formula, space group, case, theory, remark, result, experiment
Ba2CaB2O6, C2/m, -, r2SCAN meta-GGA, -, static dielectric constant 11.8, -
layered perovskite Co2HoBaO5, P4/mmm, -, r2SCAN meta-GGA, -, mass per unit volume 7.46 g/cc; electronic DOS g(EF) 0.39 per eV per atom, -
CdPd5As, P4/mmm, -, "r²SCAN+rVV10, from the optical spectrum", -, plasma frequency of the conduction electrons 4.90 eV, -
Mg2La3Si4B6, Amm2, -, r2SCAN meta-GGA, -, volume per atom 16.1 Å³ per atom, -
Ca3RuC4N4, R3m, -, r²SCAN+rVV10, -, net magnetic moment μ 0.00 Bohr magnetons per atom, -
TiHO, Pmmn, -, rev-vdW-DF2, -, heat of formation -1.67 eV/atom, -
La6LuGa, Fm-3m, -, "PBEsol, quasi-harmonic to first order", -, "PBEsol coefficient of linear thermal expansion (CLTE) at 300 K, averaged over the three axes 15.4 ppm/°C; PBEsol mean coefficient of linear thermal expansion (CLTE) between 300 and 1000 K 16.1 ppm/°C; thermodynamic Gruneisen parameter γth from PBEsol at T = 300 K 1.21; PBEsol thermal pressure coefficient at 300 K 1.69 MPa/K", -
Y5Ca3P4, P4/mmm, -, r2SCAN meta-GGA, -, mass per unit volume 3.23 g/cc; ΔE vs. competing phases 59 meV/atom; atomization energy per atom 4.56 eV/atom; electronic DOS g(EF) 0.62 per eV per atom, -
Ga2SrO4, R-3m, -, "a calculation of effective masses (r²SCAN on HSE06's structure, without spin-orbit coupling)", -, average hole effective mass 2.62 m_0; DOS effective mass of electrons mde 0.39 m_0; m*e along the lightest axis 0.39 m_0; m*e along the heaviest axis 0.43 m_0; CB to CB+1 separation ΔE at the CBM k-point 2.78 eV; hole density-of-states effective mass 9.20 m_0, -
AlLaGe, I41md, -, r²SCAN+rVV10, -, Al EFG Vzz -0.84 10²¹ V/m²; asymmetry parameter of the electric field gradient at the aluminum site 0.39; highest nuclear quadrupole resonance frequency of ²⁷Al 0.86 MHz, -
SiOHF3, P-1, gap: G0W0, the Bethe-Salpeter equation (on r²SCAN's bands), -, S1 exciton binding energy (BSE) 1.415 eV; splitting between the lowest singlet and the lowest bright exciton 397 meV; energy spacing from the lowest singlet exciton (S1) to the first nondark one 397 meV; total oscillator strength of the first bright excitonic transition 0.95 per nm³; first bright exciton's oscillator strength in its most strongly absorbed polarisation 2.8 per nm³; exciton singlet–triplet splitting 343.3 meV, -
In2CdS4, Fd-3m, -, r2SCAN meta-GGA, -, net magnetic moment μ 0.00 Bohr magnetons per atom, -
ScBr2O4(ClO2), C2, -, DFT-LDA, -, volume per atom 20.5 Å³ per atom, -
PbBr2, Fm-3m, -, r²SCAN+rVV10, -, mass per unit volume 6.23 g/cc; atomization energy per atom 3.03 eV/atom, "PbBr2 (Pnma): cohesive energy 2.4 eV per atom; PbBr2 (orthorhombic, Pnma): density 6.69 g/cm³ (298 K)"
1T-Sc2CCl2, -, -, r²SCAN+rVV10, without LO-TO splitting, highest phonon wavenumber at q = 0 (without LO–TO splitting) 607 cm⁻¹, -
Sn2Y, Cmcm, -, r2SCAN meta-GGA, -, volume per atom 26.4 Å³ per atom, -